First-principles data

LiAlH4 [Cmmm] by DFT-r2SCAN -> formation energy -0.22 eV per atom; vs experiment: LiAlH4 (P21/c): formation enthalpy -116.3 kJ/mol (298.15 K)
ZrV₂O₆F₂ [P3̄m1] by r2SCAN, of the electrons alone, at long wavelengths -> birefringence 0.315, refractive index 1.916
LiPb3InSe5 [Cm] by r2SCAN+rVV10 -> magnetic moment 0.00 μB per atom
CdGeN2 [Pca21] by DFT-r2SCAN -> formation energy -0.10 eV per atom
B2 TiZn by DFT-r2SCAN -> density 6.18 g/cm³, energy above competing phases 33 meV/atom, cohesive energy 3.31 eV/atom, states at Fermi level 0.23 per eV per atom
1T-zirconium disulfide by derived from perturbation theory for the dielectric response (r2SCAN) -> largest principal refractive index 3.10, largest principal Born charge of Zr 6.75 e
Pt3Ge [I4/mcm] by r2SCAN, from the optical spectrum -> plasma energy of the free electrons 1.88 eV
Ca2LaSbO6 [Pc] by DFT-r2SCAN -> magnetic moment 0.00 μB per atom